Computed values

GeSnO4 (space group P21/c), +1.6% biaxial strain in the (001) plane, other dimensions held; rigid-ion Morse (force field); lowest zone-center optical phonon frequency (negative if imaginary): 150.2 cm^-1
Sc3TiN4 (space group Pm-3m); PET-OMAD-S (machine-learned potential); lowest zone-center optical phonon frequency (negative if imaginary): 244.5 cm^-1
rhombohedral Zn$_{2}$HfSnO$_{6}$ (space group No. 146); DFT (PBEsol); lowest zone-center optical phonon frequency (negative if imaginary): 82.11 cm^-1; average high-frequency dielectric constant: 4.683; long-wavelength index of refraction (isotropic average): 2.164; birefringence Δn (n$_{e}$ − n$_{o}$): -0.035
molybdomenite (PbSeO$_{3}$); rVV10; lowest zone-center optical phonon frequency (negative if imaginary): 50.07 cm^-1
tetragonal TiCoAl$_{2}$ (space group No. 139); SevenNet-0 (machine-learned potential); lowest zone-center optical phonon frequency (negative if imaginary): -95.90 cm^-1
CsCdBr3 (space group P63/mmc), +2% uniaxial strain along [11-20]; DFT (PBE); lowest zone-center optical phonon frequency (negative if imaginary): 13.28 cm^-1; average high-frequency dielectric constant: 3.237; long-wavelength index of refraction (isotropic average): 1.799; vs measured: unstrained CsCdBr3 (hexagonal, P63/mmc): refractive index 1.76 (at 1000 nm)
tetragonal LuBiAl$_{2}$O$_{6}$ (space group No. 123), pressure: 7.5 GPa; MACE-MPA-0+D3(BJ) (machine-learned potential); lowest zone-center optical phonon frequency (negative if imaginary): -257.7 cm^-1
orthorhombic TiSi (space group No. 65); DFT (PBE); lowest zone-center optical phonon frequency (negative if imaginary): 139.9 cm^-1
rhombohedral MoSTe (space group No. 160), +2.4% biaxial (0001) strain at constant perpendicular cell length; vdW-DF-cx; lowest zone-center optical phonon frequency (negative if imaginary): 160.7 cm^-1
NbReSi4 (space group C2/m); PET-OMAD-S (machine-learned potential); lowest zone-center optical phonon frequency (negative if imaginary): 144.5 cm^-1
hexagonal Ti$_{3}$AlGe$_{2}$ (space group No. 194); PET-MAD-S 1.6 (machine-learned potential); lowest zone-center optical phonon frequency (negative if imaginary): 63.40 cm^-1
tetragonal RbBr$_{2}$I (space group No. 123); DFT (PBEsol); lowest zone-center optical phonon frequency (negative if imaginary): -31.00 cm^-1
hexagonal ordered Ge$_{0.25}$Si$_{0.75}$ (space group No. 187), under biaxial strain of +1.5% in the (11$\bar{2}$0) plane; PET-OMAD-S (machine-learned potential); lowest zone-center optical phonon frequency (negative if imaginary): 63.97 cm^-1
hexagonal HfTaN$_{2}$ (space group No. 187); DFT (PBEsol); lowest zone-center optical phonon frequency (negative if imaginary): 117.6 cm^-1
HfWN (space group Cm); PET-MAD-S 1.6 (machine-learned potential); lowest zone-center optical phonon frequency (negative if imaginary): 87.30 cm^-1
orthorhombic RbO (space group No. 71); DFT-LDA; lowest zone-center optical phonon frequency (negative if imaginary): 100.7 cm^-1
Li3As (space group Fm-3m); DFT-LDA; lowest zone-center optical phonon frequency (negative if imaginary): 196.1 cm^-1
monoclinic Mo$_{4}$Se$_{4}$TeS$_{3}$ (space group No. 8); PET-OMAD-S+D3(BJ) (machine-learned potential); lowest zone-center optical phonon frequency (negative if imaginary): 33.50 cm^-1
orthorhombic GeZr$_{2}$O$_{6}$ (space group No. 21); MACE-MPA-0 (machine-learned potential); lowest zone-center optical phonon frequency (negative if imaginary): -37.75 cm^-1
Al4TeSeS2 (space group P3m1), at 1.5 GPa; r²SCAN+D3(BJ); lowest zone-center optical phonon frequency (negative if imaginary): 29.57 cm^-1
Y2ScGaN4 (space group R-3m); PET-OMat-S (machine-learned potential); lowest zone-center optical phonon frequency (negative if imaginary): 60.71 cm^-1
rhombohedral ZnHgSeTe (space group No. 160); MACE-MPA-0 (machine-learned potential); lowest zone-center optical phonon frequency (negative if imaginary): 32.46 cm^-1
Zn5S3Te2 (space group R3m); PET-MAD-S 1.6 (machine-learned potential); lowest zone-center optical phonon frequency (negative if imaginary): 36.32 cm^-1
gamma-GaSe (space group No. 160), under biaxial strain of +2% in the (0001) plane; PET-MAD-S 1.6+D3(BJ) (machine-learned potential); lowest zone-center optical phonon frequency (negative if imaginary): 56.92 cm^-1
trigonal S (space group No. 152); DFT (r2SCAN); lowest zone-center optical phonon frequency (negative if imaginary): 93.00 cm^-1
monoclinic ScGaS$_{2}$Se (space group No. 10); DFT (PBEsol); lowest zone-center optical phonon frequency (negative if imaginary): 54.93 cm^-1
cubic CoAu$_{3}$ (space group No. 221); DFT (PBEsol) (remark: not the ground state); lowest zone-center optical phonon frequency (negative if imaginary): 83.16 cm^-1
orthorhombic CrTaO$_{4}$ (space group No. 65); MACE-MPA-0 (machine-learned potential); lowest zone-center optical phonon frequency (negative if imaginary): 73.76 cm^-1
K2ClBr (space group R-3m), +1.5% uniaxial strain along [11-20]; DFT (PBE); lowest zone-center optical phonon frequency (negative if imaginary): 78.80 cm^-1
B2 AuZn (space group No. 221), under biaxial strain of -1% in the (001) plane; PET-MAD-S 1.6 (machine-learned potential); lowest zone-center optical phonon frequency (negative if imaginary): 130.8 cm^-1
cubic perovskite CsHgCl$_{3}$, +0.75% uniaxial strain parallel to [110]; MACE-MPA-0 (machine-learned potential); lowest zone-center optical phonon frequency (negative if imaginary): 35.51 cm^-1
rhombohedral NiAl (space group No. 166), under biaxial strain of +1.6% in the (0001) plane; PET-OMat-S (machine-learned potential); lowest zone-center optical phonon frequency (negative if imaginary): 195.3 cm^-1